Compound & Symmetry & Case & Method & Remark & Result \\
\hline
an isolated pair of neutral Cl and Pt atoms & - & lowest electronic state found, relative to the separate atoms & scalar-relativistic CCSD(T) & not checked against measurements; lacks spin-orbit coupling, which matters here & two-body interaction energy at 1.6 Å separation 4.008 eV; two-body interaction energy at 1.8 Å separation -1.294 eV; two-body interaction energy at 2 Å separation -3.007 eV \\
EtOH adsorbed on amorphous Al2O3 with 7.2 OH per nm² & - & coverage 0.90 per nm², intact & rev-vdW-DF2//r2SCAN+rVV10 & not checked against measurements; one small patch, and a learned potential made the glass; the surface is metastable, as it has a lower form & electronic adsorption energy ΔE$_{ads}$, exothermic negative -1.03 eV \\
CuAl$_{2}$ & I4/mcm & freestanding 2.83 nm (110) film, 27 atomic layers, both faces Al-terminated and cut 0.77 Å above the next Cu layer & PBEsol on rescaled r2SCAN geometries & not checked against measurements & per-atom excess energy E$_{exc}$ vs. bulk (0 K, extra atoms vs. Cu metal) 0.073 eV per atom; surface energy per nominal area at 0 K (excess atoms referenced to Cu metal) 1.15 J/m2 \\
gas-phase dissociation HfCp(OMe)⁺ → Hf(OMe) + Cp⁺ & - & - & ωB97M-V//ωB97X-D3(BJ) & not checked against measurements & D(0 K) 6.66 eV \\
single In atom on freestanding 1T-HfS$_{2}$ monolayer with one S vacancy in the top S layer & - & where it lands from above & r2SCAN+rVV10 & this method missed its lab check & atom height above the monolayer mid-plane 2.81 Å \\
benzaldehyde adsorbed on Si0.5Ge0.5(100)-(2×1), with one H on each dimer atom & - & coverage 0.82 per nm², intact & r2SCAN+rVV10 & not checked against measurements; one random arrangement of the alloy; at best metastable, as a reacted form is lower in r2SCAN+rVV10 & electronic adsorption energy ΔE$_{ads}$, exothermic negative -0.44 eV \\
N_Al in Al$_{3}$Ti(110) (Al termination, depth 1.1 Å) & - & N relaxes off the site & rev-vdW-DF2 & metastable, as a structure with a displaced host atom lies lower & Δz of N from the topmost clean-surface atoms (positive outward) -2.63 Å; off-center displacement of N 2.09 Å; N–Al nearest-neighbour distance 1.97 Å; N–Ti nearest-neighbour distance 1.97 Å; net Bader charge of N -2.12 e; largest atomic displacement in the host lattice 0.23 Å \\
shorted parallel-plate capacitor made of (0001)-oriented WZ Al$_{0.67}$Sc$_{0.33}$N and (001)-oriented, iridium-terminated IrAl electrodes & - & 8 cation planes thick, ordered alloy with zigzag chains of the rarer cation, CsCl-type IrAl strained to fit the film, abrupt single-domain model, at the interface that the polarization points toward & r2SCAN+rVV10 & not checked against measurements; the electrode is strained by up to 5.7% & film–electrode spacing, measured from the outermost cations to the first electrode plane 2.05 Å; buckling of the interfacial electrode plane 0.16 Å; QTAIM charge per unit area on the closer half of the electrode -5.69 e/nm²; ⟨q$_{Bader}$⟩ of the film's outermost N atoms -2.11 e; maximum height of the film's N atoms above its outermost cation plane -0.32 Å \\
C on Se's site in free-standing monolayer GaSe & - & - & r2SCAN+rVV10 & such values missed their lab check & ε(2+/+) − E$_{v}$ -0.73 eV; E$_{c}$ − ε(2+/+) 3.32 eV; (+2/+1) transition level referenced to vacuum -6.82 eV; ε(+/0) − E$_{v}$ -0.15 eV; E$_{c}$ − ε(+/0) 2.74 eV; (+1/0) transition level referenced to vacuum -6.23 eV \\
La$_{10}$Si$_{8}$O$_{3}$ & P6/mmm & r2SCAN structure & r2SCAN+SOC & - & mean Fermi velocity v$_{F}$ 2.89 ×10⁵ m/s \\
one Mg atom filling a monovacancy 3.8 Å beneath the Ir(100) surface & - & - & rev-vdW-DF2 & the real surface reconstructs, unlike this one & Δz of Mg from the topmost clean-surface atoms (positive outward) -3.77 Å; off-center displacement of Mg 0.01 Å; Mg–Ir nearest-neighbour distance 2.74 Å; net Bader charge of Mg 1.55 e; largest atomic displacement in the host lattice 0.03 Å \\
Si–O bond cleavage in Si(OSiH$_{3}$)$_{3}$-OH (SiO$_{2}$ cluster model) by acetic acid in aqueous solution & - & 3 further explicit waters, etchant at 1 mol/L, associative path & ωB97M-V/SMD//B3LYP-D4 & this method missed its lab check & gas-phase electronic contribution to ΔG‡ at 25 °C -17.2 kJ mol⁻¹; implicit solvation contribution to the free energy barrier at 25 °C 18.5 kJ mol⁻¹; ΔZPE‡ at 25 °C 1.5 kJ mol⁻¹; thermal correction to ΔH‡ at 25 °C (ZPE not included) -4.2 kJ mol⁻¹; entropy term (-TΔS) of the free energy barrier at 25 °C 65.9 kJ mol⁻¹ \\
NbCl$_{5}$* + SiI$_{3}$* → NbCl$_{4}$* + SiClI$_{3}$* on NbSi$_{2}$(10$\bar{1}$2) (Si termination) & - & - & RPBE//rev-vdW-DF2 & a lower path, on which other bonds change too, may exist; further bonds break past the saddle & E$_{TS}$ − E$_{IS}$, with the reactants adsorbed separately as the initial state 1.34 eV \\
amorphous SiO$_{2}$ with 4.1 OH/nm² & - & reaction OH* + PhSH → SPh* + H2O (PhSH = benzenethiol), 1.45 nm² cell, gas at 10 Pa & transition-state theory on ωB97M-V//r2SCAN+rVV10 & r2SCAN+rVV10 missed its lab check on sticking probabilities; one patch of a glass that a learned potential made; the slab has a lower form & E$_{a}$(from adsorbed state, 250 °C) in the Arrhenius rate law 1.94 eV; decadic logarithm of the rate coefficient in s⁻¹ for reaction out of the adsorbed state at 250 °C -7.6; lg(k$_{rev}$/s⁻¹), T = 250 °C 0.8; log10 of the reactive sticking coefficient at 250 °C -16.7 \\
a shorted capacitor of wurtzite Al0.67Sc0.33N (0001) between Pt(111) electrodes & - & 8 cation planes thick, ordered alloy with zigzag chains of the rarer cation, fcc Pt strained to fit the film, abrupt single-domain model, with Mg in place of all the outermost cations at its top interface, polarized toward the top interface, polarity named as it started, planes counted from the interface that the polarization points away from & r2SCAN+rVV10 & not checked against measurements; the film didn't stay uniform, so its phase and any polarization are only the starting ones & out-of-plane component of the cation–anion relative polar displacement for cation layer 7 0.45 Å; out-of-plane component of the cation–anion relative polar displacement for cation layer 8 0.15 Å \\
non-crystalline InGaZnO$_{4}$ formed by cooling at 270 kelvin per picosecond & - & In atom (bonded to 5 O; 3.73 Å from the defect) at an O vacancy holding two H (charge +2; as one H on metal and a hydroxyl; the missing O was bonded to 2 In and 1 Ga; nearest metals Ga at 1.8 Å, In at 2.4 Å, Zn at 2.9 Å, In at 3.0 Å and In at 3.7 Å) & r²SCAN & such values missed their lab check, which had only other elements; a learned potential made the glass & C_Q(¹¹⁵In) 253 MHz; EFG tensor asymmetry 0.68 \\
O-for-N substitution at the (21$\bar{3}$0) 180° domain wall of wurtzite-structure AlN & - & an IDB* with a kink every 2½ cells, whose step moves those kinks, at +4% biaxial strain across the polar axis, charge +1, one defect per 83 Å² of wall & PBEsol on r2SCAN+rVV10 geometries & not checked against measurements & activation energy for motion of an equal area of pristine domain wall 0.581 eV \\
O-O dimer formed by self-trapped holes (peroxide, defect charge +2) in an amorphous oxide with cation ratio In:Ga:Zn = 1:3:6 & - & on atoms within a few Å of an O site at the top of the valence band, originally bonded to Ga at 1.86 Å, Zn at 1.92 Å, In at 2.11 Å & DD-PBE0 & a learned potential made the glass; not checked against measurements, and a related check on crystals missed; one site in one model & E$_{c}$ − ε(2+/0) 2.65 eV; ε(2+/0) − E$_{v}$ 1.08 eV \\
loss of one H atom from adsorbed AlHF to the Rh(111) surface, leaving AlF* and H* & - & - & rev-vdW-DF2 & this method puts whole depositions too far uphill; a bond is so stretched that an adsorbate may be little more than its pieces & surface reaction energy ΔE, each adsorbate in its own cell -0.08 eV \\
loss of one O atom from adsorbed MoO(CH$_{2}$CHCHCH$_{2}$) to the Mo(110) surface, leaving Mo(CH$_{2}$CHCHCH$_{2}$)* and O* & - & - & r2SCAN+rVV10//rev-vdW-DF2 & the same calculation in rev-vdW-DF2 missed its lab check; close to its periodic image, so may depend on the cell's size; no saddle was found on the path & E$_{max}$(proposed path) − E(adsorbed reactant) 0.75 eV \\
interstitial O in amorphous In-Ga-Zn oxide (In:Ga:Zn = 2:1:1) & - & at a site where it rests at charge 0 as a peroxide ion, with O bonded to In at 2.25 Å, In at 2.34 Å, and O bonded to In at 2.23 Å, In at 2.29 Å, In at 2.30 Å, Fermi level at the conduction band minimum, against ½O2 & DD-PBE0 & a learned potential made the glass; not checked against measurements, and a related check on crystals missed; a single hole may be bound too weakly; one site in one model; a lower form of another sort isn't counted & defect formation energy, q = -1 0.13 eV \\
loss of one H atom from adsorbed CH$_{3}$NHCCH$_{2}$ to the Ru(0001) surface, leaving CH$_{2}$CNHCH$_{2}$* and H* & - & - & RPBE//rev-vdW-DF2 & not checked against measurements & surface reaction energy ΔE, each adsorbate in its own cell -0.01 eV \\
polar orthorhombic (Pca21) HfO2 with Sn on 3.12% of the cation sites and uncompensated vacancies on 1.56% of the O sites & - & stress-free, one quasi-random Hf31SnO63 cell, lowest unconstrained path found for polarization reversal in 32 formula units & r2SCAN+rVV10 & not checked against measurements; the path passes a structure below both polar states; the saddle is unconfirmed; a path that begins at a vacancy wasn't tried & polarisation switching barrier 58.6 meV per formula unit \\
bare Cu(100) substrate & - & ordered monolayer of the thiol C2H6S (R-SH → RS* + ½ H2, R = ethyl), 4.51 molecules per nm², 2 per cell & optB88-vdW on rev-vdW-DF2 geometries & not checked against measurements; without the metal adatoms that real thiolates bind & grafting energy per molecule from the vapour onto the ungrafted surface (favourable when negative) -1.57 eV \\